MnFePt2Ni12 (P4/mmm), neutral Ni-on-Pt antisite (site 2 of 2), 32-atom cell by SOGGA11 → density of states within about 0.4 eV of the Fermi level 1.449 states/eV per atom, net spin moment of the cell 27.03 μB, largest spin moment on one atom 3.115 μB
SrBiO2Br (P21/m), (010) surface, 6.4 Å film by HSE12 (remark: doubtful: the cell's symmetry or starting geometry may have kept it from a lower structure) → electron affinity 1.49 eV
Ni2LaO4 (No. 15), Ba-on-La substitution, 1 in 4 by N12 (remark: doubtful: it includes the strain energy of another functional's geometry) → substitution energy 3.41 eV
Y5Ge3C (No. 193), Sn-on-Ge substitution, 16.7% Sn by r²SCAN → lattice constant a 8.548 Å, lattice constant c 6.520 Å, mean distance from the doped site to its 7 nearest neighbours 3.165 Å, change in volume per atom 2.189 %
Ti6CSb2 (No. 189), neutral vacancy on the Sb sublattice, 27-atom cell, from the pure elements by GGA-PBEsol → formation energy 3.45 eV
GaS (Pnnm), (100) surface, 10.4 Å film by AM05 (remark: doubtful: it includes the strain energy of another functional's geometry) → surface energy 0.08 J/m2
MgBa2SbO6 (No. 225), neutral O interstitial, 30-atom cell, from the pure elements by MACE-MPA-0 (machine-learned potential) (remark: doubtful) → formation energy 1.03 eV
In3Pt2Y2 (No. 12) by r²SCAN → formation energy -0.92 eV/atom
Li4NaNBr2 (No. 166), (11-20) facet, 9.5 Å film by r²SCAN → ionization potential 3.46 eV
GaHf3C (No. 63), Mn-on-Hf substitution (14-fold site), 16.7% Mn by rMS-RPBEl → density of states within about 0.4 eV of the Fermi level 0.535 states/eV per atom, spin polarisation near the Fermi level -16.46 %, net spin moment of the cell 2.349 μB, largest spin moment on one atom 2.908 μB
epsilon-Al8Fe5, Sn-on-Fe substitution (12-fold site), 1 in 10 by r²SCAN → density of states within about 0.4 eV of the Fermi level 0.394 states/eV per atom, spin polarisation near the Fermi level -30.91 %, net spin moment of the cell 14.12 μB, largest spin moment on one atom 2.091 μB
BiAu3Ca4 (No. 166) by PET-OMat-S (machine-learned potential) → shear modulus (Hill average) 20.20 GPa, Young's modulus (Hill average) 52.27 GPa, elastic constant C11 74.75 GPa, elastic constant C12 31.34 GPa, elastic constant C13 30.13 GPa, elastic constant C33 53.16 GPa